First-principles data

rev-vdW-DF2 run on cleavage of chlorine from surface-bound SiClF, with SiF and Cl both staying adsorbed, on C54-TiSi2(111) terminated by silicon (remark: the saddle has no imaginary mode on a rigid slab; the surface itself rearranges) finished: Si–Cl distance in the transition state, breaking bond = 2.48 Å, Bader charge on the adsorbate in the transition state (net) = -0.66 e, E_ZPE(TS) − E_ZPE(IS) = -0.02 eV